First-principles data

1. C40H18F10O8 in P-1: r²SCAN+rVV10 occupation n_2p per C atom 2.5, mean energy of the filled carbon 2p states measured from the valence band edge -5.48 eV, occupation n_1s per H atom 0.7, mean energy of the filled hydrogen 1s states measured from the valence band edge -6.01 eV, occupation n_2p per O atom 4.4, mean energy of the filled oxygen 2p states measured from the valence band edge -4.41 eV
2. Br6InLiRb2 in Fm-3m: r²SCAN+rVV10 occupation n_4p per Rb atom 6.0, mean energy of the filled rubidium 4p states measured from the valence band edge -9.35 eV, occupation n_5s per In atom 0.9, mean energy of the filled indium 5s states measured from the valence band edge -6.02 eV, occupation n_5p per In atom 1.5, occupation n_4p per Br atom 5.6
3. Bi3Rb3S8Sn in R-3m: r²SCAN+rVV10 occupation n_4p per Rb atom 6.0, mean energy of the filled rubidium 4p states measured from the valence band edge -10.50 eV, occupation n_6s per Bi atom 2.0, mean energy of the filled bismuth 6s states measured from the valence band edge -9.52 eV, occupation n_6p per Bi atom 2.1, occupation n_5s per Sn atom 1.2
4. C12H24Ca2CoN6O24 in P-1: r²SCAN+U+rVV10 occupation n_3d per Co atom 7.2, mean energy of the filled cobalt 3d states measured from the valence band edge -2.18 eV, occupation n_2p per C atom 2.1, mean energy of the filled carbon 2p states measured from the valence band edge -5.78 eV, occupation n_2p per O atom 4.8, mean energy of the filled oxygen 2p states measured from the valence band edge -4.06 eV
5. C9H14O6 in P21: r²SCAN+rVV10 occupation n_2p per C atom 2.6, mean energy of the filled carbon 2p states measured from the valence band edge -5.07 eV, occupation n_1s per H atom 0.6, mean energy of the filled hydrogen 1s states measured from the valence band edge -5.39 eV, occupation n_2p per O atom 4.7, mean energy of the filled oxygen 2p states measured from the valence band edge -3.80 eV
6. Hf2InRu in P4/mmm: r²SCAN occupation n_5p per In atom 2.4, occupied In 5p band centre relative to EF -3.08 eV
7. CsPbNpO6 in Imma: r²SCAN occupation n_5p per Cs atom 6.0, mean energy of the filled cesium 5p states measured from the valence band edge -6.51 eV, occupation n_6s per Pb atom 1.0, mean energy of the filled lead 6s states measured from the valence band edge -6.83 eV, occupation n_6p per Pb atom 0.8, mean energy of the filled lead 6p states measured from the valence band edge -3.43 eV
8. AsCCuLi2O7 in P21/m: r²SCAN occupation n_4p per As atom 1.2, mean energy of the filled arsenic 4p states measured from the valence band edge -5.20 eV, occupation n_2p per O atom 4.9, mean energy of the filled oxygen 2p states measured from the valence band edge -3.12 eV